First-principles data

According to HSE06, the Zr(Al)-Si(Al) associate in corundum (Al2O3) (charge +1, spin 1/2, about C1 symmetry, nucleus: Al with 6 O at 1.84 to 1.98 Å, 3.66 Å from the atom with the most spin) (remark: this charge is never the stable one; the isotropic part lacks core polarization) has a smallest-magnitude principal value of the ²⁷Al hyperfine tensor of 9.96 MHz, a principal ²⁷Al hyperfine coupling of second-largest magnitude of 10.1 MHz and a ²⁷Al principal hyperfine constant A_ii (largest in magnitude) of 12.3 MHz.
At the HSE06 level, the V(Al)-Hf(Al) associate in wurtzite AlN (charge 0, spin 1, about Cs symmetry, nucleus: Al with 4 N at 1.87 to 1.89 Å, 1.87 Å from the atom with the most spin, mean of 2 alike, the higher in isotropic coupling's size of 2 such) (remark: the isotropic part lacks core polarization) shows a smallest-magnitude principal value of the ²⁷Al hyperfine tensor of -13.8 MHz, a principal ²⁷Al hyperfine coupling of second-largest magnitude of -15.3 MHz and a ²⁷Al principal hyperfine constant A_ii (largest in magnitude) of -15.6 MHz.